Task: estimate the PBEsol result for Ag diffusion along the coincidence interface of Cu(111) with C-terminated 3C-SiC(-1-1-1) (matched at 13:9 surface cells, rotated by 13.9°, SiC strained by -1.4% and -1.4%) (remark: the same calculation in r2SCAN missed its lab check; an idealized interface).
Answer: energy penalty for substitutional occupancy by Ag relative to its most stable state there 0.00 eV and energy of the Ag–vacancy pair on the Cu lattice sites above the Ag ground-state configuration there 0.57 eV

Q: What does RPBE give for diffusion of Ag along the boundary of a Σ7 (321)[1̄11] symmetric tilt bicrystal of fcc Rh (remark: the same calculation in r2SCAN missed its lab check)?
A: The energy penalty for substitutional occupancy by Ag relative to its most stable state there is 0.00 eV and the energy of the Ag–vacancy pair on the Rh lattice sites above the Ag ground-state configuration there is 0.40 eV.